Computed values

Crystal; System; Theory; Remark; Result
anatase-phase TiO2 in which 1 Be and 2 Ta replace Ti atoms in a cell of 16 formula units; space group P1, fully optimized lattice, most stable atomic arrangement found, axes referred to ideal anatase with a ≤ b; PBEsol on r2SCAN+rVV10 geometries; this method missed its lab check; "optical permittivity along a 6.44; optical permittivity along b 6.38; optical permittivity along c 5.89"
sp²-hybridized amorphous BN; one Ar atom; r2SCAN on r2SCAN+rVV10 geometries; "not checked against measurements; the glass is a bond-switching model; in some cells counted from a lower form of the glass"; solution energy at the lowest site (from the free gas, negative if bound, median over 5 cells) -0.01 eV
AlN(0001) with 75% of the surface Al atoms bearing NH2 and 25% bearing NH3; reaction N-H* + MoO2Br2 → N-MoO2Br* + HBr, 1.00 nm² surface unit cell; r2SCAN+rVV10; "this method missed its lab check on barriers; the polar slab has an unscreened field"; transition-state energy (relative to the separated reactants) -0.25 eV
[Au(PF3)]⁺ → [PF3]⁺ + Au (gas phase); -; ωB97M-V//ωB97X-D3(BJ); not checked against measurements; dissociation energy at 0 K 4.90 eV